Formula, Symmetry, System, Functional, Remark, ΔE_f [eV/atom]
C4 Si2 Ti1 W1, P3m1, "ordered, space group P3m1, 10% unlike pairs", MS-B86bl, doubtful: it includes the strain energy of another functional's geometry, 0.07
Mg2Cu2Ga3, C2/m, -, SevenNet-l3i5 (machine-learned potential), -, -0.18
C1 Cl3 F3 Pb1, C2/m, -, BEEF-vdW, doubtful: it includes the strain energy of another functional's geometry, -1.10
RbKHgSb, F-43m, -, PBEsol, -, -0.25
Nb5 Te2, I4/mmm, -, PET-OMAD-S (machine-learned potential), doubtful: it includes the strain energy of another functional's geometry, -0.25
Co1 Pd1 Pt1 Te6, P312, -, RPA@r2SCAN, doubtful: it includes the strain energy of another functional's geometry, -0.31
Se1 Sn2 Te3 Zn2, Cm, -, PBEsol, -, -0.26
D019 Fe3Ge, P63/mmc, -, r²SCAN, -, -0.04